DFT results

Compound  Symmetry  System  Functional  Remark  Result
CrKCs2F6  Fm-3m  -  r²SCAN  -  computed E_CBM − E_VBM over the mesh k-points only (may exceed the true E_g, taken as 0 if below 0.1 eV) 3.41 eV
TiSiC2  P63mc  -  HSEsol  -  computed band gap 1.7 eV
Al3ScO6  Pm  -  GGA-PBEsol  -  crystallographic density D_x 2.522 g cm⁻³; mean nearest-neighbour distance 1.756 angstrom; a 4.755 angstrom; cell length b 3.088 angstrom; c lattice constant 9.950 angstrom; β (conventional cell) 90.48 degrees
Nb8AsP7  C2  +0.5% uniaxial strain along [100]  GGA-PBE  -  V/N 16 Å³/atom
ZnSr2TeO6  C2/m  -  GGA-PBEsol  doubtful  hole effective mass m_h* harmonically averaged over directions 1.187 mₑ
HgCd2Te3  I-4m2  -  r²SCAN  -  lowest zone-center optical phonon frequency (negative if imaginary) 23.96 cm^-1
CdMgTe2  R3m  -  GGA-PBE  without LO-TO splitting  highest phonon wavenumber at q = 0 (without LO–TO splitting) 261 cm^-1
Mo3NbN4  Pm-3m  -  SevenNet-l3i5 (machine-learned potential)  -  enthalpy of formation -0.3 eV per atom
Hf2PtZn  P4mm  -  MACE-MPA-0 (machine-learned potential)  -  enthalpy of formation -0.6 eV per atom
Ge5S8Se2  P-3m1  -  GGA-PBEsol  -  average DOS within approximately ±0.4 eV of the Fermi level 0.137 states/eV per atom
Ni2CoY2P5  Ibam  -  GGA-PBE  -  enthalpy of formation -0.8 eV per atom
Ba4BiSb  I4mm  -2.4% biaxial strain in the (001) plane  PET-MAD-S 1.6 (machine-learned potential)  -  energy relative to the unstrained structure 7.915 meV/atom; mean biaxial stress (tension positive) -1.249 GPa
LuVO3  Pm-3m  -  HSE  doubtful  net magnetic moment μ 0.4 Bohr magnetons per atom
A15 AlMo3  Pm-3n  -  GGA-PBE  -  average DOS within approximately ±0.2 eV of the Fermi level 0.463 states/eV per atom
AuLiTe  Fddd  -  GGA-PBE  -  enthalpy of formation -0.5 eV per atom
ZnMgO2  Cm  Cm ordering, 50% unlike pairs  PBE+D3(BJ)  doubtful: it includes the strain energy of another functional's geometry  enthalpy of formation -2.1 eV per atom